Formula	System	Method	Remark	Core-level C 1s binding-energy shift relative to C bonded to 3 H and C in gaseous iPrOH, a mean over 2 such atoms [eV]
(101) face of alpha-cristobalite SiO2 carrying 4.9 hydroxyls per square nanometre as single silanols	C atom (in C10H18HfNO; bonded to 3 H and C; one of 2 alike) of the adsorbed product of the step O-Hf(C5H5)(NMe2)2* + iPrOH → O-Hf(C5H5)(NMe2)(OiPr)* + HNMe2 (earlier: HfCp(NMe2)3 binds at O-H and loses NMe2 as HNMe2), coverage 0.61 × 10¹⁴ cm⁻²	HSE06 ΔSCF on r2SCAN+rVV10 geometries	not checked against measurements; the product may have lower forms	-0.61